Formula & Space group & System & Theory & Remark & Volume strain ε$_{V}$ [%] \\
\hline
tetragonal GaIr$_{3}$La$_{2}$Si$_{4}$ & P$\bar{4}$m2 & at a pressure of 6 GPa & DFT-r2SCAN & - & -3.598 \\
WTi2Si2C5 & R3m & at 2.5 GPa & DFT-r2SCAN & - & -1.201 \\
rhombohedral Ti$_{2}$ZrHfN$_{4}$ & R3m & at a pressure of 6 GPa & DFT-r2SCAN & - & -2.058 \\
trigonal Sn$_{3}$Si$_{5}$C$_{8}$ & P3m1 & at a pressure of 1.5 GPa & r2SCAN+rVV10 & - & -1.507 \\
rhombohedral TiV$_{4}$C$_{5}$ & R$\bar{3}$m & at a pressure of 3 GPa & DFT-r2SCAN & - & -0.948 \\
tetragonal GaCuMg$_{2}$Se$_{4}$ & I$\bar{4}$ & at a pressure of 4 GPa & DFT-HSE06 & - & -6.035 \\
tetragonal Pd$_{8}$Zr & I4/mmm & at a pressure of 8 GPa & DFT-r2SCAN & - & -3.871 \\
BaSrCo$_{4}$P$_{8}$ & P4/mmm & at 6 gigapascals & DFT-r2SCAN & - & -4.460 \\
trigonal Fe$_{2}$SrSe$_{6}$ & P$\bar{3}$1m & at a pressure of 1.5 GPa & DFT-PBEsol & doubtful: the cells may differ in a second way, such as a distortion that only some of them made, so their differences needn't come from the stated change & -6.574 \\
tetragonal In$_{3}$AgSb$_{3}$ & I4mm & at a pressure of 3 GPa & DFT-PBEsol & - & -4.640 \\
hexagonal Fe$_{2}$Si (diiron silicide) & P$\bar{6}$2m & at a pressure of 3 GPa & DFT-PBEsol & - & -3.352 \\
tetragonal CrGeAl$_{2}$ & I4/mmm & at a pressure of 10 GPa & DFT-PBEsol & - & -7.459 \\